## CdSn3O4 (cadmium tin oxide) [Amm2], biaxial ε_∥ = +2%, (001) plane
HSE06+D3(BJ) results
volume: 17 Å3/atom

## BiAsTe2S [P2/m]
HSE06+D3(BJ) results
volume: 27 Å3/atom

## La-Fe-In compound La3FeIn [P4mm]
PBEsol results
volume: 28 Å3/atom

## LaSiAl3 [I4mm]
PBEsol+D3(BJ) results
volume: 19 Å3/atom